[PBE+D3(BJ)] GaVTe4 (space group P2/m), -1.5% [001] uniaxial strain, lateral dimensions fixed: net moment = 0.0 μB per atom
[MACE-MPA-0 (machine-learned potential)] InGa2AlO6 (space group Cm), uniaxially strained by -2% along [001]: energy relative to the unstrained cell = 3.041 meV/atom, uniaxial stress, positive in tension = -4.255 GPa
[PBEsol] Ge4TeS3Se4 (space group P3m1): volume = 22 Å³ per atom
[PBEsol] cadmium ferrite (space group I4_1/amd), (001)-plane biaxial strain: +2%: lattice constant a = 6.146 Å, lattice constant c = 8.683 Å, density = 5.834 g/cm³, mean distance to the nearest neighbour = 2.034 Å, shortest distance from Fe to its first shell of neighbours = 2.013 Å, longest distance from Fe to its first shell of neighbours = 2.048 Å [experiment: unstrained CdFe2O4 (cubic spinel, Fd-3m): density 5.898 g/cm³ (ceramic, 298 K, X-ray density)]